Simulation summary

[PET-MAD-S 1.6 (machine-learned potential)] Mg₂SSe (space group R-3m): volume = 19.1 Å³/atom